First-principles data

* calcium lanthanum germanide Ca3LaGe4 (space group Pmm2): r2SCAN meta-GGA total magnetic moment per atom 0.0 μB/atom
* Ca-Ag-Al compound CaAg2Al3 (space group P6/mmm): r2SCAN+rVV10 total magnetic moment per atom 0.0 μB/atom
* potassium nickel fluoride K2NiF5 (space group P4/mmm): r2SCAN+U total magnetic moment per atom 0.0 μB/atom
* TlSb2O6 (space group P-31m): r2SCAN+rVV10 total magnetic moment per atom 0.0 μB/atom
* Zn2GeP2Se (space group I-4m2): r2SCAN meta-GGA total magnetic moment per atom 0.0 μB/atom
* Ca2ZrTiSi2O10 (space group P-1): PBE0 total magnetic moment per atom 0.0 μB/atom
* K2SiS4 (space group C2/c): r2SCAN meta-GGA total magnetic moment per atom 0.0 μB/atom
* Sc4RhPt3 (space group Im-3m): r2SCAN meta-GGA total magnetic moment per atom 0.0 μB/atom
* Na2InAlSn4 (space group P21): r2SCANh total magnetic moment per atom 0.0 μB/atom
* Os-Ta-Al compound Os2TaAl (space group Fm-3m): r2SCAN+rVV10 total magnetic moment per atom 0.0 μB/atom
* lanthanum molybdenum oxide La3MoO6 (space group R-3): r2SCAN+U (remark: the magnetic order is undecided) total magnetic moment per atom 0.0 μB/atom
* VFeCo4Ga2 (space group I41/amd): r2SCAN meta-GGA total magnetic moment per atom 0.9 μB/atom